Computed values

crystal & space group & system & functional & E(ε) − E(0) [meV/atom] & average in-plane stress (σ$_{xx}$ + σ$_{yy}$)/2 (tensile > 0) [GPa] \\
\hline
K2UO4 & I4/mmm & +1% biaxial strain in the (100) plane & r2SCAN+rVV10+SOC & 1.778 & 1.580 \\
CoNi3Si4 & R3 & +1% biaxial strain in the (11-20) plane & MACE-MPA-0 (machine-learned potential) & 2.101 & 3.028 \\
Rb2GeClBr5 & I4mm & +0.8% biaxial strain in the (001) plane & DFT-PBEsol & 0.184 & 0.142 \\
VFeNi2 & P4/mmm & +1% biaxial strain in the (001) plane, other dimensions held & PET-OMat-S (machine-learned potential) & 2.641 & 3.702 \\